Relaxed structures from a DFT study of Cd on Ga's site next to N on P's site in GaP (F-43m)

They can include metastable forms and reference structures, such as a clean host or a free molecule. Learned potentials proposed many of the starting structures, and made any amorphous part.

A periodic cell (CdGa127NP127, charge -1), relaxed in HSE06:
256
Lattice="-10.93 10.93 10.93 10.93 -10.93 10.93 10.93 10.93 -10.93" pbc="T T T"
Ga 11.166 8.346 -8.346
Ga 8.198 10.959 -8.186
P 12.311 6.857 -6.857
P 9.637 9.567 -6.91
P 6.847 6.844 -6.844
P 6.814 12.298 -6.81
Ga 5.479 5.475 -5.475
Ga 10.939 5.49 -5.49
Ga 8.252 8.212 -5.521
Ga 5.457 10.935 -5.454
P 6.839 4.105 -4.105
P 12.295 4.111 -4.111
P 4.107 6.835 -4.105
P 9.573 6.841 -4.111
P 6.86 9.562 -4.128
P 4.091 12.301 -4.087
Ga 5.485 8.201 -2.751
Ga 5.468 2.739 -2.739
Ga 10.93 2.74 -2.74
Ga 16.406 2.723 -2.723
Ga 2.739 5.464 -2.737
Ga 8.205 5.474 -2.743
Ga 13.664 5.461 -2.73
Ga 10.936 8.203 -2.739
Ga 2.729 10.931 -2.727
Ga 8.199 10.933 -2.74
Ga 5.456 13.673 -2.725
Ga 2.718 16.451 -2.678
P 1.422 1.389 -1.389
P 6.825 1.365 -1.366
P 12.297 1.371 -1.371
P 17.773 1.361 -1.361
P 4.12 4.116 -1.368
P 9.561 4.101 -1.369
P 15.032 4.096 -1.365
P 1.368 6.828 -1.367
P 6.843 6.839 -1.371
P 12.295 6.832 -1.367
P 4.108 9.561 -1.375
P 9.566 9.567 -1.369
P 1.363 12.299 -1.364
P 6.829 12.299 -1.369
P 4.089 15.041 -1.357
P 1.363 17.84 -1.293
Ga 5.444 0.003 -0.003
Ga 10.93 0.003 -0.003
Ga 16.407 -0.003 0.003
Ga 2.745 2.732 -0.029
Ga 8.19 2.731 -0.003
Ga 13.666 2.731 0.002
Ga 0.003 5.453 0.003
Ga 5.476 5.473 -0.005
Ga 10.928 5.465 0
Ga 2.736 8.195 -0.006
Ga 8.203 8.201 -0.001
Ga 5.465 10.93 -0.002
Ga 2.727 13.669 0.006
Cd 0.178 -0.178 0.178
P 6.82 -1.367 1.367
P 12.299 -1.363 1.363
P 17.778 -1.364 1.364
P 4.02 1.293 1.363
P -1.389 1.389 1.421
P 9.561 1.364 1.363
P 15.032 1.367 1.368
P 1.364 4.082 1.364
P 6.802 4.07 1.368
P 12.296 4.098 1.366
P -1.367 6.828 1.368
P 4.098 6.829 1.364
P 9.555 6.822 1.369
P 1.363 9.561 1.363
P 6.832 9.563 1.366
P -1.364 12.299 1.363
P 4.098 12.296 1.365
P 1.367 15.04 1.367
P -1.293 17.84 1.363
N 1.516 -1.516 1.516
Ga 2.584 -0.236 2.584
Ga 5.466 -2.746 2.746
Ga 10.931 -2.729 2.729
Ga 16.406 -2.721 2.721
Ga 8.191 -0.006 2.727
Ga 13.665 0.006 2.736
Ga -0.029 2.732 2.744
Ga 5.409 2.678 2.718
Ga 10.929 2.727 2.729
Ga 16.396 2.737 2.739
Ga 8.179 5.445 2.729
Ga -2.737 5.464 2.739
Ga 2.721 5.454 2.721
Ga 13.66 5.468 2.736
Ga -0.006 8.195 2.736
Ga 5.462 8.194 2.73
Ga 10.925 8.194 2.735
Ga -2.727 10.931 2.729
Ga 2.73 10.929 2.729
Ga 8.199 10.928 2.736
Ga 0.006 13.669 2.727
Ga 5.469 13.66 2.734
Ga 2.746 16.394 2.746
Ga -2.678 16.451 2.718
P 1.363 1.293 4.02
P 6.84 -4.106 4.106
P 12.297 -4.096 4.095
P 4.073 -1.381 4.073
P 9.564 -1.365 4.098
P 15.031 -1.364 4.098
P 6.819 1.357 4.089
P 12.299 1.375 4.108
P -1.368 4.116 4.12
P 4.086 4.083 4.086
P 9.559 4.087 4.091
P 15.025 4.105 4.106
P -4.105 6.835 4.106
P 1.364 6.829 4.098
P 6.825 6.823 4.095
P 12.294 6.832 4.101
P -1.375 9.561 4.108
P 4.096 9.563 4.095
P 9.563 9.562 4.102
P -4.087 12.301 4.091
P 1.365 12.296 4.098
P 6.834 12.295 4.102
P -1.357 15.041 4.089
P 4.106 15.02 4.106
Ga -0.003 0.003 5.444
Ga 5.439 -0.009 5.439
Ga 2.718 2.678 5.409
Ga 5.472 -5.472 5.472
Ga 10.935 -5.465 5.464
Ga 2.746 -2.746 5.466
Ga 8.2 -2.734 5.469
Ga 13.666 -2.73 5.462
Ga 10.93 0.002 5.465
Ga -2.739 2.739 5.468
Ga 8.187 2.725 5.456
Ga 13.659 2.751 5.485
Ga -5.475 5.475 5.479
Ga -0.005 5.473 5.476
Ga 5.455 5.451 5.455
Ga 10.925 5.454 5.457
Ga -2.751 8.201 5.485
Ga 2.73 8.194 5.462
Ga 8.194 8.191 5.466
Ga -5.454 10.935 5.457
Ga -0.002 10.93 5.465
Ga 5.465 10.925 5.464
Ga -2.725 13.673 5.456
Ga 2.734 13.66 5.469
P 6.837 -6.837 6.837
P 12.297 -6.828 6.828
P 4.106 -4.106 6.84
P 9.565 -4.102 6.834
P 1.367 -1.367 6.82
P 6.819 -1.365 6.819
P 12.297 -1.366 6.831
P -1.366 1.365 6.825
P 4.089 1.357 6.818
P 9.561 1.369 6.829
P -4.105 4.105 6.839
P 1.368 4.07 6.802
P 6.825 4.091 6.825
P -6.844 6.844 6.846
P -1.371 6.839 6.843
P 4.095 6.823 6.825
P 9.562 6.81 6.814
P 1.366 9.563 6.831
P 6.828 9.563 6.828
P -6.81 12.298 6.814
P -1.369 12.299 6.829
P 4.102 12.295 6.834
P 12.298 4.128 6.859
P -4.128 9.562 6.859
Ga 10.955 -8.215 8.215
Ga 8.207 -5.476 8.207
Ga 5.469 -2.734 8.2
Ga 10.932 -2.736 8.198
Ga 2.727 -0.006 8.191
Ga 8.19 0 8.19
Ga -0.003 2.731 8.19
Ga 5.456 2.725 8.186
Ga 10.927 2.74 8.199
Ga 2.729 5.445 8.179
Ga -2.743 5.474 8.205
Ga 8.191 5.462 8.191
Ga -0.001 8.201 8.203
Ga 5.466 8.191 8.193
Ga 10.901 8.185 8.198
Ga -2.74 10.933 8.199
Ga 2.736 10.928 8.198
Ga 8.215 10.905 8.215
Ga -8.185 10.959 8.198
Ga -5.521 8.212 8.252
P 9.541 9.508 9.541
P 9.569 -6.843 9.568
P 6.834 -4.102 9.565
P 4.098 -1.365 9.563
P 9.559 -1.367 9.559
P 1.363 1.364 9.561
P 6.829 1.369 9.561
P -1.369 4.101 9.561
P 4.091 4.087 9.559
P 9.564 4.105 9.564
P -4.111 6.841 9.573
P 1.369 6.822 9.554
P 6.814 6.81 9.562
P -6.91 9.567 9.637
P -1.369 9.567 9.566
P 4.102 9.562 9.563
Ga 5.465 -5.465 10.935
Ga 2.729 -2.729 10.931
Ga 8.199 -2.736 10.932
Ga -0.003 0.003 10.93
Ga 5.465 0.002 10.93
Ga 10.927 0 10.927
Ga -2.74 2.74 10.93
Ga 2.729 2.727 10.929
Ga 8.199 2.74 10.927
Ga -5.49 5.49 10.939
Ga 0 5.465 10.928
Ga 5.457 5.454 10.925
Ga 10.927 5.486 10.927
Ga -2.739 8.203 10.936
Ga 2.735 8.194 10.924
Ga 8.198 8.185 10.901
Ga 8.215 -8.215 10.954
Ga -8.346 8.345 11.166
P 6.828 -6.828 12.297
P 4.096 -4.096 12.297
P 1.363 -1.363 12.299
P 6.832 -1.366 12.296
P -1.371 1.371 12.297
P 4.108 1.375 12.299
P -4.111 4.111 12.295
P 1.367 4.098 12.296
P 6.86 4.128 12.298
P -1.366 6.832 12.295
P 4.102 6.832 12.294
P -6.857 6.857 12.311
Ga 5.462 -2.73 13.665
Ga 2.736 0.006 13.665
Ga 0.002 2.731 13.666
Ga 5.485 2.751 13.659
Ga -2.73 5.461 13.664
Ga 2.736 5.468 13.66
P 4.098 -1.364 15.031
P 1.368 1.367 15.032
P -1.365 4.096 15.031
P 4.107 4.105 15.025
Ga 2.721 -2.721 16.406
Ga 0.004 -0.003 16.407
Ga -2.723 2.723 16.406
Ga 2.739 2.737 16.396
P 1.364 -1.364 17.777
P -1.361 1.361 17.773

A periodic cell (CdGa127NP127, charge -1), relaxed in DD-r2SCAN (10.7% exact exchange):
256
Lattice="-10.888 10.888 10.888 10.888 -10.888 10.888 10.888 10.888 -10.888" pbc="T T T"
Ga 11.121 8.31 -8.31
Ga 8.166 10.916 -8.153
P 9.6 9.53 -6.882
P 6.82 6.817 -6.816
P 12.264 6.829 -6.829
P 6.788 12.25 -6.783
Ga 5.458 5.453 -5.453
Ga 10.897 5.468 -5.468
Ga 8.22 8.18 -5.498
Ga 5.436 10.892 -5.432
P 6.813 4.089 -4.088
P 12.248 4.094 -4.094
P 4.091 6.808 -4.089
P 9.536 6.813 -4.094
P 6.833 9.525 -4.111
P 4.076 12.253 -4.07
Ga 5.448 2.727 -2.727
Ga 10.888 2.729 -2.728
Ga 16.343 2.712 -2.712
Ga 2.729 5.442 -2.725
Ga 13.612 5.439 -2.718
Ga 8.174 5.452 -2.732
Ga 5.464 8.169 -2.739
Ga 10.894 8.17 -2.727
Ga 2.718 10.888 -2.716
Ga 8.167 10.89 -2.728
Ga 5.436 13.62 -2.713
Ga 2.708 16.387 -2.667
P 1.417 1.384 -1.384
P 6.799 1.36 -1.359
P 12.25 1.365 -1.365
P 17.705 1.356 -1.355
P 4.104 4.1 -1.361
P 9.525 4.084 -1.363
P 14.974 4.08 -1.359
P 1.363 6.801 -1.361
P 6.817 6.812 -1.364
P 12.248 6.805 -1.36
P 4.092 9.524 -1.369
P 9.529 9.529 -1.363
P 1.358 12.251 -1.358
P 6.803 12.251 -1.363
P 4.074 14.983 -1.351
P 1.358 17.77 -1.288
Ga 5.424 0.002 -0.002
Ga 10.889 0.003 -0.002
Ga 16.344 -0.004 0.004
Ga 2.734 2.721 -0.028
Ga 8.159 2.72 -0.002
Ga 13.614 2.72 0.003
Ga 0.003 5.431 0.004
Ga 10.886 5.443 0.001
Ga 5.455 5.451 -0.004
Ga 2.726 8.162 -0.005
Ga 8.172 8.169 0
Ga 5.445 10.887 -0.001
Ga 2.717 13.615 0.007
Cd 0.18 -0.181 0.181
P 6.794 -1.363 1.363
P 12.252 -1.359 1.359
P 17.709 -1.36 1.36
P 4.006 1.288 1.359
P -1.385 1.384 1.418
P 9.525 1.358 1.359
P 14.975 1.361 1.364
P 1.359 4.066 1.36
P 6.776 4.054 1.364
P 12.249 4.082 1.362
P -1.361 6.801 1.364
P 4.083 6.802 1.36
P 9.518 6.795 1.364
P 1.358 9.524 1.359
P 6.806 9.526 1.362
P 4.083 12.248 1.361
P -1.359 12.251 1.359
P 1.362 14.981 1.363
P -1.288 17.77 1.359
N 1.514 -1.514 1.514
Ga 2.577 -0.234 2.578
Ga 5.446 -2.736 2.736
Ga 10.889 -2.72 2.72
Ga 16.343 -2.711 2.711
Ga 8.16 -0.007 2.718
Ga 13.613 0.005 2.727
Ga -0.029 2.721 2.735
Ga 5.389 2.667 2.709
Ga 10.887 2.716 2.719
Ga 16.334 2.725 2.73
Ga -2.726 5.442 2.73
Ga 2.711 5.433 2.711
Ga 8.148 5.424 2.719
Ga 13.608 5.446 2.726
Ga -0.005 8.162 2.727
Ga 5.441 8.162 2.721
Ga 10.883 8.162 2.726
Ga -2.716 10.888 2.719
Ga 2.719 10.886 2.72
Ga 8.167 10.886 2.726
Ga 0.006 13.615 2.718
Ga 5.448 13.606 2.725
Ga 2.736 16.33 2.736
Ga -2.668 16.387 2.708
P 1.358 1.288 4.006
P 6.814 -4.091 4.091
P 12.25 -4.08 4.081
P 4.059 -1.377 4.059
P 9.527 -1.361 4.083
P 14.974 -1.36 4.084
P 6.793 1.351 4.075
P 12.252 1.369 4.093
P -1.362 4.1 4.105
P 4.071 4.067 4.072
P 9.523 4.07 4.076
P 14.968 4.089 4.092
P -4.089 6.808 4.092
P 1.359 6.802 4.084
P 6.799 6.797 4.08
P 12.247 6.805 4.086
P -1.37 9.524 4.093
P 4.08 9.526 4.081
P 9.527 9.525 4.088
P 1.36 12.248 4.083
P 6.808 12.247 4.087
P -4.071 12.253 4.076
P -1.352 14.983 4.075
P 4.09 14.962 4.091
Ga 10.893 -5.444 5.444
Ga 2.736 -2.736 5.447
Ga 8.169 -2.724 5.449
Ga 13.613 -2.721 5.442
Ga -0.003 0.002 5.425
Ga 5.42 -0.01 5.42
Ga 10.888 0.001 5.445
Ga -2.728 2.727 5.448
Ga 2.708 2.667 5.39
Ga 8.156 2.714 5.436
Ga 5.434 5.429 5.435
Ga 10.883 5.432 5.437
Ga 2.72 8.162 5.442
Ga 8.162 8.159 5.446
Ga -5.433 10.892 5.437
Ga -0.002 10.887 5.445
Ga 5.444 10.882 5.444
Ga -2.714 13.62 5.436
Ga 2.724 13.606 5.449
Ga 5.451 -5.452 5.452
Ga 13.607 2.74 5.465
Ga -5.454 5.453 5.459
Ga -0.005 5.451 5.456
Ga -2.74 8.169 5.465
P 6.811 -6.812 6.812
P 12.25 -6.802 6.803
P 4.09 -4.091 6.815
P 9.529 -4.087 6.809
P 1.362 -1.363 6.795
P 6.793 -1.361 6.794
P 12.249 -1.362 6.806
P -1.36 1.36 6.8
P 4.074 1.351 6.794
P 9.525 1.363 6.804
P -4.089 4.089 6.814
P 1.363 4.054 6.777
P 6.799 4.075 6.8
P 12.251 4.111 6.834
P -6.817 6.817 6.821
P -1.365 6.812 6.818
P 4.08 6.797 6.799
P 9.526 6.783 6.788
P -4.112 9.525 6.834
P 1.361 9.526 6.806
P 6.802 9.525 6.803
P -6.784 12.25 6.788
P 4.086 12.247 6.809
P -1.363 12.251 6.804
Ga 2.719 5.424 8.149
Ga 10.912 -8.184 8.184
Ga 8.175 -5.455 8.176
Ga 5.448 -2.724 8.17
Ga 10.89 -2.726 8.168
Ga 2.717 -0.007 8.161
Ga 8.159 -0.001 8.16
Ga -0.002 2.72 8.16
Ga 5.436 2.714 8.156
Ga 10.886 2.728 8.168
Ga 8.16 5.44 8.161
Ga -2.732 5.452 8.175
Ga -5.499 8.18 8.221
Ga -0.001 8.169 8.172
Ga 5.446 8.159 8.163
Ga 10.859 8.153 8.167
Ga -8.154 10.916 8.167
Ga -2.729 10.89 8.168
Ga 2.726 10.886 8.168
Ga 8.183 10.863 8.184
P 9.532 -6.817 9.533
P 6.808 -4.087 9.529
P 4.083 -1.361 9.528
P 9.522 -1.362 9.523
P 1.358 1.358 9.525
P 6.803 1.363 9.525
P -1.363 4.084 9.526
P 4.076 4.07 9.524
P 9.528 4.089 9.529
P -4.095 6.813 9.537
P 1.364 6.795 9.519
P 6.788 6.783 9.527
P -1.363 9.529 9.53
P 4.087 9.525 9.527
P 9.503 9.47 9.504
P -6.882 9.53 9.6
Ga 8.183 -8.184 10.913
Ga 5.444 -5.444 10.894
Ga 2.719 -2.72 10.89
Ga 8.167 -2.726 10.891
Ga -0.003 0.003 10.889
Ga 5.445 0.001 10.889
Ga 10.885 -0.001 10.886
Ga -2.729 2.729 10.889
Ga 2.718 2.716 10.888
Ga 8.167 2.728 10.886
Ga 0 5.443 10.887
Ga 5.436 5.432 10.884
Ga -5.468 5.468 10.898
Ga 10.885 5.464 10.886
Ga -2.728 8.17 10.895
Ga 2.725 8.162 10.883
Ga 8.166 8.153 10.86
Ga -8.311 8.31 11.122
P -4.095 4.094 12.249
P -1.361 6.805 12.249
P 4.086 6.805 12.248
P 6.802 -6.802 12.251
P 4.08 -4.08 12.25
P 1.358 -1.359 12.253
P 6.806 -1.362 12.25
P -1.366 1.365 12.251
P 4.092 1.369 12.252
P 1.361 4.082 12.25
P 6.833 4.111 12.252
P -6.829 6.829 12.265
Ga 5.441 -2.721 13.614
Ga 2.726 0.005 13.614
Ga 0.002 2.72 13.614
Ga 5.464 2.74 13.607
Ga -2.719 5.439 13.613
Ga 2.725 5.446 13.609
P 4.083 -1.36 14.975
P 1.363 1.361 14.976
P -1.359 4.08 14.975
P 4.091 4.089 14.968
Ga 2.711 -2.711 16.343
Ga 0.003 -0.004 16.345
Ga -2.713 2.712 16.344
Ga 2.729 2.725 16.334
P 1.359 -1.36 17.71
P -1.356 1.356 17.705

A periodic cell (CdGa127NP127, charge -1), relaxed in r2SCAN:
256
Lattice="-10.9039 10.9039 10.9039 10.9039 -10.9039 10.9039 10.9039 10.9039 -10.9039" pbc="T T T"
Ga 11.135 8.321 -8.321
Ga 8.177 10.933 -8.165
P 9.613 9.544 -6.891
P 6.83 6.827 -6.826
P 12.282 6.838 -6.838
P 6.797 12.268 -6.792
Ga 5.466 5.461 -5.461
Ga 10.913 5.475 -5.475
Ga 8.231 8.192 -5.506
Ga 5.444 10.908 -5.44
P 6.822 4.095 -4.094
P 12.266 4.1 -4.099
P 4.096 6.818 -4.094
P 9.549 6.823 -4.1
P 6.842 9.539 -4.117
P 4.081 12.271 -4.076
Ga 5.455 2.731 -2.731
Ga 10.904 2.732 -2.732
Ga 16.366 2.716 -2.715
Ga 2.732 5.45 -2.729
Ga 13.631 5.447 -2.722
Ga 8.185 5.46 -2.735
Ga 5.471 8.181 -2.743
Ga 10.909 8.182 -2.731
Ga 2.722 10.904 -2.719
Ga 8.179 10.906 -2.732
Ga 5.443 13.64 -2.717
Ga 2.711 16.41 -2.671
P 1.418 1.385 -1.385
P 6.808 1.362 -1.361
P 12.267 1.367 -1.366
P 17.73 1.357 -1.357
P 4.11 4.106 -1.363
P 9.538 4.09 -1.364
P 14.995 4.085 -1.36
P 1.364 6.811 -1.362
P 6.827 6.822 -1.366
P 12.265 6.815 -1.362
P 4.097 9.538 -1.371
P 9.543 9.543 -1.364
P 1.359 12.269 -1.36
P 6.812 12.269 -1.364
P 4.079 15.004 -1.353
P 1.359 17.796 -1.29
Ga 5.431 0.002 -0.002
Ga 10.904 0.003 -0.002
Ga 16.368 -0.004 0.004
Ga 2.738 2.726 -0.028
Ga 8.17 2.724 -0.002
Ga 13.633 2.724 0.003
Ga 0.003 5.439 0.004
Ga 5.463 5.459 -0.004
Ga 10.902 5.451 0.001
Ga 2.729 8.174 -0.004
Ga 8.183 8.181 0
Ga 5.452 10.903 -0.001
Ga 2.72 13.635 0.007
Cd 0.18 -0.181 0.182
P 6.804 -1.365 1.365
P 12.269 -1.361 1.361
P 17.735 -1.361 1.362
P 4.011 1.29 1.36
P -1.387 1.385 1.42
P 9.538 1.36 1.361
P 14.996 1.363 1.366
P 1.36 4.072 1.362
P 6.786 4.06 1.365
P 12.267 4.088 1.364
P -1.364 6.811 1.366
P 4.088 6.812 1.362
P 9.531 6.805 1.367
P 1.359 9.538 1.361
P 6.815 9.54 1.364
P -1.361 12.269 1.361
P 4.088 12.266 1.363
P 1.364 15.003 1.365
P -1.291 17.796 1.36
N 1.515 -1.516 1.516
Ga 2.582 -0.232 2.583
Ga 5.453 -2.74 2.741
Ga 10.905 -2.724 2.724
Ga 16.366 -2.715 2.715
Ga 8.171 -0.007 2.722
Ga 13.632 0.005 2.731
Ga -0.03 2.726 2.739
Ga 5.396 2.672 2.713
Ga 10.903 2.72 2.723
Ga 16.357 2.729 2.734
Ga -2.731 5.45 2.734
Ga 2.714 5.441 2.715
Ga 8.159 5.432 2.723
Ga 13.627 5.454 2.73
Ga -0.006 8.174 2.731
Ga 5.448 8.174 2.725
Ga 10.898 8.174 2.73
Ga -2.721 10.904 2.723
Ga 2.722 10.902 2.724
Ga 8.179 10.901 2.731
Ga 0.005 13.635 2.722
Ga 5.455 13.626 2.729
Ga -2.673 16.41 2.713
Ga 2.739 16.353 2.741
P 1.359 1.29 4.013
P 6.823 -4.097 4.097
P 12.267 -4.086 4.087
P 4.065 -1.379 4.066
P 9.54 -1.363 4.09
P 14.995 -1.362 4.09
P 6.802 1.353 4.081
P 12.269 1.371 4.099
P -1.365 4.106 4.111
P 4.076 4.073 4.078
P 9.536 4.076 4.082
P 14.989 4.095 4.098
P -4.096 6.818 4.098
P 1.36 6.812 4.09
P 6.808 6.807 4.087
P 12.264 6.815 4.093
P -1.373 9.538 4.099
P 4.085 9.54 4.087
P 9.54 9.539 4.094
P -4.077 12.271 4.082
P 1.362 12.266 4.09
P 6.817 12.265 4.093
P -1.354 15.004 4.081
P 4.096 14.983 4.097
Ga 13.633 -2.725 5.45
Ga -0.003 0.002 5.433
Ga 5.427 -0.01 5.429
Ga 2.711 2.672 5.398
Ga 8.167 2.717 5.444
Ga 5.442 5.437 5.443
Ga 10.898 5.44 5.445
Ga 2.723 8.174 5.45
Ga -5.441 10.908 5.445
Ga -2.719 13.64 5.444
Ga 5.459 -5.46 5.46
Ga 10.909 -5.452 5.452
Ga 2.739 -2.74 5.455
Ga 8.181 -2.729 5.457
Ga 10.904 0.001 5.453
Ga -2.732 2.731 5.457
Ga 13.626 2.744 5.473
Ga -5.462 5.461 5.467
Ga -0.006 5.459 5.464
Ga -2.745 8.181 5.473
Ga 8.174 8.171 5.454
Ga -0.002 10.903 5.453
Ga 5.451 10.898 5.453
Ga 2.727 13.626 5.457
P 6.821 -6.822 6.822
P 12.268 -6.812 6.813
P 4.095 -4.097 6.825
P 9.542 -4.093 6.819
P 1.364 -1.365 6.805
P 6.803 -1.363 6.805
P 12.267 -1.364 6.816
P -1.363 1.362 6.81
P 4.079 1.353 6.804
P 9.538 1.365 6.814
P -4.096 4.095 6.824
P 1.364 4.06 6.787
P 6.808 4.08 6.81
P 12.268 4.117 6.844
P -6.828 6.827 6.831
P -1.368 6.822 6.828
P 4.085 6.806 6.81
P 9.539 6.793 6.798
P -4.118 9.539 6.844
P 1.363 9.54 6.816
P 6.811 9.539 6.813
P -6.794 12.268 6.798
P -1.366 12.269 6.814
P 4.092 12.265 6.819
Ga 10.928 -8.196 8.196
Ga 8.187 -5.463 8.188
Ga 5.455 -2.729 8.182
Ga 10.905 -2.73 8.18
Ga 2.72 -0.007 8.173
Ga 8.17 -0.001 8.172
Ga -0.003 2.724 8.172
Ga 5.443 2.717 8.169
Ga 10.901 2.732 8.18
Ga 2.722 5.432 8.161
Ga 8.171 5.448 8.173
Ga -2.737 5.46 8.187
Ga -5.507 8.192 8.233
Ga -0.001 8.181 8.185
Ga 5.453 8.171 8.175
Ga 10.874 8.165 8.179
Ga -8.166 10.933 8.179
Ga -2.734 10.906 8.18
Ga 2.729 10.901 8.18
Ga 8.194 10.879 8.196
P 9.545 -6.827 9.547
P 6.817 -4.093 9.544
P 4.088 -1.363 9.542
P 9.536 -1.364 9.538
P 1.359 1.36 9.54
P 6.812 1.365 9.539
P -1.366 4.09 9.54
P 4.081 4.076 9.538
P 9.541 4.095 9.543
P 1.365 6.805 9.533
P 6.797 6.793 9.541
P -1.366 9.543 9.544
P 4.092 9.539 9.542
P 9.517 9.485 9.519
P -4.102 6.823 9.551
P -6.893 9.544 9.614
Ga 8.194 -8.196 10.929
Ga 5.451 -5.452 10.91
Ga 2.722 -2.724 10.906
Ga 8.179 -2.73 10.907
Ga -0.004 0.003 10.906
Ga 5.452 0.001 10.905
Ga 10.9 -0.001 10.902
Ga -2.734 2.732 10.905
Ga 2.722 2.72 10.904
Ga 8.179 2.732 10.902
Ga 5.444 5.44 10.9
Ga -5.477 5.475 10.914
Ga 0 5.451 10.903
Ga 10.901 5.472 10.902
Ga -2.733 8.182 10.911
Ga 2.728 8.174 10.899
Ga 8.177 8.165 10.876
Ga -8.322 8.321 11.137
P 6.811 -6.812 12.269
P 4.085 -4.086 12.269
P 1.359 -1.361 12.271
P 6.815 -1.364 12.268
P -1.368 1.367 12.269
P 4.097 1.371 12.27
P -4.101 4.1 12.267
P 1.363 4.088 12.268
P 6.842 4.117 12.269
P -6.839 6.838 12.284
P -1.364 6.815 12.267
P 4.091 6.815 12.266
Ga 5.448 -2.725 13.634
Ga 2.729 0.005 13.634
Ga 0.001 2.724 13.635
Ga 5.471 2.744 13.627
Ga -2.723 5.447 13.633
Ga 2.729 5.454 13.629
P 4.088 -1.362 14.997
P 1.364 1.363 14.998
P -1.362 4.085 14.997
P 4.096 4.095 14.991
Ga 2.714 -2.715 16.368
Ga 0.003 -0.004 16.369
Ga -2.717 2.716 16.368
Ga 2.732 2.729 16.358
P 1.36 -1.361 17.736
P -1.359 1.357 17.732
